Simulation summary

amorphous SiO₂ surface with an OH density of 4.1 nm⁻², reaction O-[C5H13O2Si]* + RuCp2 → O-Ru(C5H5)* + [C5H13O2Si]C5H5 (RuCp2 = bis(cyclopentadienyl)ruthenium) at a full inhibitor layer of trimethoxy(propyl)silane (bound by Si(nPr)(OMe)3 + H* → SiC5H13O2* + CH4O; 2.8 per nm²), 1.45 nm² cell, gas at 10 Pa by transition-state theory on r²SCAN+rVV10 (remark: not checked against measurements; from a constrained structure, not a true saddle; one patch of a glass that a learned potential made; the final products' energy is unknown; the slab has a lower form; with estimated vibrations) → log10 of the net rate per site in s⁻¹, ignoring competing reactions (150 °C) -58.2, log10 of the net rate per site in s⁻¹, ignoring competing reactions (250 °C) -47.2, log10 of the net rate per site in s⁻¹, ignoring competing reactions (350 °C) -39.8